Simulation summary

According to rev-vdW-DF2, GeSi$_{3}$C$_{3}$Sn in P3m1, trigonal (+2% biaxial strain in the (0001) plane) has a strain normal to the (0001) plane of -0.337 %.
According to r2SCAN+D4, CaCsH$_{3}$ in Pm-3m, cubic (-1% biaxial strain in the (111) plane) has a lowest optical phonon at the zone centre (negative if imaginary) of 116.2 cm⁻¹, a mean electronic relative permittivity of 3.265, a long-wavelength refractive index (mean over directions) of 1.807 and a birefringence (extraordinary less ordinary index) of 0.000.
According to MACE-MPA-0 (machine-learned potential), PdCoFe$_{6}$ in Amm2, orthorhombic (+0.75% shear strain between [100] and [010]) has an energy relative to the unstrained cell of 0.264 meV/atom and a shear stress of 0.913 GPa.
According to PBEsol, Ti$_{3}$WO$_{8}$ in C222, orthorhombic (-1.5% biaxial strain in the (010) plane) has a net magnetic moment of 0.12 μB/atom.
At the WC level, MoTaTiSi$_{6}$ in P2, monoclinic shows a density of states within about 0.2 eV of the Fermi level of 0.335 states/eV per atom.
According to PBE, La2CrO6 in I-42m (-1% biaxial strain in the (001) plane) has an energy relative to the unstrained cell of 1.407 meV/atom and a mean in-plane stress, positive in tension of -1.259 GPa.
At the LDA level, Zn$_{2}$Mg$_{2}$SeTe$_{3}$ in Fmm2, orthorhombic (-0.5% uniaxial strain along [100]) shows an energy relative to the unstrained cell of 0.118 meV/atom and a uniaxial stress, positive in tension of -0.271 GPa.
According to PW91, MoHfN$_{2}$ in P-6m2, hexagonal has a density of states within about 0.2 eV of the Fermi level of 0.425 states/eV per atom and a mean Fermi velocity of 4.445 10⁵ m/s.